Simulation summary

Q: What does HSE06 on r2SCAN geometries give for an added K atom in a-Al$_{3}$O$_{3}$N (charge state +1, averaged over cells) (remark: not checked against measurements; a learned potential made the glass; a lower path may be missing)?
A: The E$_{m}$ for migration 10 Å away from the lowest-energy site is 3.68 eV.

Q: What does a mean-field microkinetic model on RPBE//rev-vdW-DF2 (worse than guessing on published processes) give for ruthenium deposition on Ru(10$\bar{1}$5) by thermal ALD cycles of a Ru(butadiene)(PhEt) dose, exposure to O$_{2}$ and a final H$_{2}$ step (doses: 10 Pa for 2 s then 100 Pa for 10 s then 100 Pa for 10 s, with 5 s purges, PhEt: ethylbenzene) (remark: this model missed its lab check; every site acts as a step edge in the model; the precursor already loosens a ligand as it lands; the model has no sink for the precursor's carbon, so any that stays limits growth; no growth of Ru; that may be false, as this functional puts deposition too far uphill; may be a numerical spike; a gap in growth may be false, as a full layer can jam in the model)?
A: The net GPC (Ru, 200 °C) is 0.077 atoms/nm².

Q: What does RPBE give for Mn replacing Cu at the (211) twin in θ CuAl$_{2}$ (0.74 nm² per solute atom) (remark: not checked against measurements)?
A: The change in ideal work of separation per segregant atom, Rice-Wang thermodynamic model, segregant remaining at its as-fractured site (negative if embrittling) is 0.18 eV.

Q: What does HSE06-D3(BJ)//r2SCAN+rVV10 give for the reaction Zr(NMe2)* + F* + Ga(NMe2)3(g) → Zr(NMe2)2* + GaF(NMe2)2(g) at the added Zr atom (originally bonded to 6 F) on β-ZrF$_{4}$(100) decorated with a single ZrF$_{4}$ unit (in-plane supercell area: 1.54 nm2) (remark: not checked against measurements; a state may be metastable)?
A: The reaction energy of ligand uptake is 0.27 eV.